First-principles data

free-standing (110) slab of tetragonal (P42/nmc) HfO2 with 6 cation layers, indexed on a 3.6 × 3.6 × 5.2 Å cell, with 1 × (O added as a peroxide) on each face per 26 Å² cell by r²SCAN+rVV10 (remark: not checked against measurements; only metastable; rough) -> energy of a triplet state above the singlet 3.9 eV